Computed values

Compound	Space group	System	Functional	Remark	Result
N$_5$Nb$_4$	I4/m, #87	B$_{\mathrm{N}}$ (4-fold site), 1 of 20 replaced	GGA-PBEsol	-	density of states within about 0.4 eV of the Fermi level 0.266 states/eV per atom
As$_2$NbSe$_2$Ta	C2/c, #15	-	AM05	doubtful: it includes the strain energy of another functional's geometry	energy of formation -0.6 eV per atom
S$_4$SnTe	Pmn2$_1$, #31	Ga$_{\mathrm{Te}}$, 1 of 4 replaced	r2SCAN+D3(BJ)	-	lattice constant a 3.667 Å; lattice constant b 6.367 Å; lattice constant c 11.88 Å; mean distance from the doped site to its 6 nearest neighbours 2.499 Å; change in volume per atom -3.285 %
Pd$_5$Se$_2$Sn	I4/mmm, #139	2D sheet, 1 ML	LDA	doubtful	density of states within about 0.2 eV of the Fermi level 0.482 states/eV per atom
(101) CsHS surface	I4/m, #87	d$_{slab}$ = 18.0 Å	HSE	-	ionization potential 5.1 eV
Mg$_4$PtSi$_2$	R$\bar{3}$m, #166	-	r²SCAN	-	lattice constant a 4.398 Å; lattice constant c 25.24 Å
F$_5$MnRb$_2$	P4/mmm, #123	Pb$_{\mathrm{Mn}}$, 1 of 4 replaced	GGA-PBEsol	-	substitution energy 2.1 eV
ordered Ge$_{0.5}$Si$_{0.5}$O$_2$	Pmmm, #47	-	rigid-ion Morse (force field)	-	volume 9 Å³ per atom